DFT (r2SCAN) predicts that trigonal Li11Ga4C24 in P-3m1 has a formation enthalpy of -0.08 eV/atom.
DFT (r2SCAN) gives La2Au3Sn5 in Cmc21 a formation enthalpy of -0.58 eV/atom.
r2SCAN+rVV10 gives trigonal K2La5In2Te6 in P-3m1 a formation enthalpy of -1.57 eV/atom.
r2SCAN+rVV10 predicts that orthorhombic CaAg2SiSe4 in I222 has a formation enthalpy of -0.79 eV/atom.